First-principles data

Task: estimate the r2SCAN+U result for FeMoBr6 in P-31m.
Answer: ΔH_f -0.75 eV atom⁻¹

Task: estimate the GGA-PBE result for magnesite (MgCO3) in R-3c.
Answer: calculated density 2.90 g/cm^3, decomposition energy ΔE_d (compound minus competing phases) -99 meV per atom and energy of cohesion 5.78 eV atom⁻¹
In the lab, it shows a density of 3 g/cm³ (magnesite, 288 to 293 K) and a cohesive energy of 2725 kJ/mol (standard enthalpy of atomisation).

Q: What does r²SCAN give for YbMgPb in Pnma?
A: The cell volume per atom is 27.0 A^3/atom.

Q: What does r2SCAN+U give for FeAl3O6 in Pna21?
A: The calculated density is 4.09 g/cm^3 and the decomposition energy ΔE_d (compound minus competing phases) is 34 meV per atom.

Q: What does r2SCAN+rVV10 give for HgIBr in Cm?
A: The net magnetic moment μ is 0.00 Bohr magnetons per atom.

Task: estimate the HSE result for cristobalite-type BPO4 in I-4.
Answer: calculated E_g (direct) 9.76 eV

Task: estimate the DD-r2SCANH with spin-orbit coupling result for Rb2ThF6 in P-62m.
Answer: offset of the lowest direct gap above the band gap computed with DD-r²SCANH 0.14 eV

Task: estimate the r²SCAN result for Cu2ZnSiTe4 in P-42c.
Answer: calculated density 5.71 g/cm^3, energy of cohesion 3.09 eV atom⁻¹ and density of states at the Fermi level 0.043 per eV per atom
In the lab, Cu2ZnSiTe4 (stannite, I-42m) shows a density of 5.77 g/cm³ (300 K, X-ray).

Task: estimate the GGA-PBE result for Ca3Cu3ZnGa in Cmc21.
Answer: cell volume per atom 21.1 A^3/atom

Task: estimate the r²SCAN result for LiTbO2 in R-3m.
Answer: calculated density 6.62 g/cm^3 and decomposition energy ΔE_d (compound minus competing phases) 111 meV per atom

Q: What does r2SCAN+rVV10 give for Rb2NiI4 in P4/mmm?
A: The net magnetic moment μ is 0.00 Bohr magnetons per atom.

Q: What does r2SCAN+rVV10 give for KBiHf2O6 in R3?
A: The ΔH_f is -2.94 eV atom⁻¹.

Q: What does r²SCAN give for Na2PtAs in Cmcm?
A: The calculated density is 6.23 g/cm^3, the decomposition energy ΔE_d (compound minus competing phases) is 28 meV per atom, the energy of cohesion is 3.25 eV atom⁻¹ and the density of states at the Fermi level is 0.54 per eV per atom.

Task: estimate the r2SCAN+U result for Li2NiTeO6 in Fdd2.
Answer: calculated E_g (direct) 1.94 eV

Q: What does optB86b-vdW give for SnP2S6 in R3?
A: The net magnetic moment μ is 0.00 Bohr magnetons per atom.

Q: What does r²SCAN give for Ca2TiTcO6 in P21/c?
A: The maximum local magnetic moment is 1.59 μ_B, the saturation magnetisation μ_0M_s is 0.00 T and the magnetic energy difference ΔE = E_other − E_FM (lowest-energy other order) is -61 meV per magnetic atom.